First-principles data

Formula	Functional	Ru-O distance in the transition state (breaking bond) [Å]	Magnitude of the transition state's imaginary frequency (rigid slab) [cm-1]	Net Bader charge on the adsorbate in the transition state [e]	Zero-point correction to the forward barrier [eV]
bond scission of adsorbed RuO(CH2CHCHCH2) that gives Ru(CH2CHCHCH2)* and O* on ruthenium (10-11)	rev-vdW-DF2	2.35	141	-0.88	-0.02